First-principles data

Crystal  Space group  System  Theory  Result
AlB2-type B₂Mn  -  -  r²SCAN  shear elastic modulus 165.7 GPa; Young modulus 388 GPa
molybdenum boride Mo₂B  Fddd  (130)-oriented surface  r²SCAN  work function φ 4.71 eV
barium lanthanum carbide BaLaC₄  C2/m  -  r²SCAN  D_calc 4.59 g/cm3; cohesive energy Ec 6.25 eV/atom; DOS at the Fermi level 0.20 per eV per atom
AgGaP₄Si₂  I-4  (103)-oriented surface  r2SCAN+rVV10  γ_surf 1.02 J m-2